Calculated properties

formula; symmetry; system; theory; nearest-neighbour Cr–As distance, charge state +1 [Å]; Cr dopant offset from the lattice site at q = +1 [Å]; nearest-neighbour Cr–As distance, charge state 0 [Å]; Cr dopant offset from the lattice site at q = 0 [Å]; nearest-neighbour Cr–As distance, charge state -1 [Å]; Cr dopant offset from the lattice site at q = -1 [Å]
luzonite Ga3AlAs4; P-43m; Cr on Ga's site, an ordered alloy; HSE06; 2.44; 0.02; 2.46; 0.13; 2.50; 0.00